Computed values

## GaP<sub>3</sub> (gallium phosphide) (R-3m, rhombohedral)
PBEsol results
V/N: 17.0 Å3/atom

## Ni<sub>6</sub>TaSb (nickel tantalum antimonide) (Cmmm, orthorhombic), lattice parameters set to Ni<sub>6</sub>BiSb values
PBEsol results
remark: without LO-TO splitting
highest phonon wavenumber at q = 0 (without LO–TO splitting): 234 cm⁻¹

## Pb3Sn2S4Se (R3m), +1.6% biaxial strain in the (0001) plane
r²SCAN results
strain energy: 2.805 meV/atom
mean in-plane normal stress in the tension-positive convention: 1.162 GPa

## ScHfTaO<sub>6</sub> (scandium hafnium tantalum oxide) (P4<sub>2</sub>nm, tetragonal)
PBEsol results
formation enthalpy: -3.33 eV per atom